Simulation summary

compound & space group & method & n$_a$ & refractive index for light polarized along the b axis & refractive index for polarisation parallel to the c-axis \\
\hline
Ba$_2$InS$_5$Sc & Cmc2$_1$ & r²SCAN and r²SCAN+rVV10 & 2.409 & 2.333 & 2.317 \\